Simulation summary

When Na3NpF8 (I4/mmm) is calculated with r²SCAN+U, the opposite-spin valence band edge below the VBM is 0.93 eV and the absolute difference between majority- and minority-spin CBM energies is 1.33 eV.
When UPd3K2S6 (Fmmm) is calculated with r²SCAN, the opposite-spin valence band edge below the VBM is 0.89 eV and the absolute difference between majority- and minority-spin CBM energies is 0.32 eV.
When MnNa3Br6 (C2/c) is calculated with r²SCAN+U+rVV10, the opposite-spin valence band edge below the VBM is 0.59 eV and the absolute difference between majority- and minority-spin CBM energies is 3.17 eV.
When NpTl2CsCl6 (P21/c) is calculated with r²SCAN+U, the opposite-spin valence band edge below the VBM is 1.53 eV and the absolute difference between majority- and minority-spin CBM energies is 0.21 eV.
When CoSi64 (R-3m) is calculated with r²SCAN, the opposite-spin valence band edge below the VBM is 0.16 eV and the absolute difference between majority- and minority-spin CBM energies is 0.01 eV.
We ran r²SCAN on SrTcF6 (R-3m) and found that its opposite-spin valence band edge below the VBM is 2.20 eV and its absolute difference between majority- and minority-spin CBM energies is 1.43 eV.
We ran r²SCAN+rVV10 on K4Ac3PuTe8 (R-3m) and found that its opposite-spin valence band edge below the VBM is 0.39 eV and its absolute difference between majority- and minority-spin CBM energies is 0.90 eV.
We ran r²SCAN+rVV10 on USeBr (P-1) and found that its opposite-spin valence band edge below the VBM is 2.00 eV and its absolute difference between majority- and minority-spin CBM energies is 0.50 eV.